## C6 Ta3 V1 W2 [P-6]
DFT (PBEsol) results
atomic volume: 11.1 Å3/atom